{"compound": "amorphous In-Ga-O with In:Ga = 1:5", "system": "Ga atom (neighbours O at 1.85, 1.86 and 1.97 Å; H at 1.52 Å; nearest metal Ga at 2.99 Å; 1.52 Å from the defect) at interstitial H (charge -1; as H on metal; nearest metals Ga at 1.5 Å, Ga at 2.6 Å, Ga at 2.7 Å, In at 2.8 Å and Ga at 3.1 Å)", "method": "r²SCAN ΔSCF", "remark": "not checked against measurements; a learned potential made the glass; usually not the lowest form at this charge; includes a lasting rearrangement of the glass; without the cell's charged background, about 0.2 eV higher per unit of positive charge", "Ga 2p core-level binding energy shift relative to the Ga average in the defect-free film [eV]": -0.38}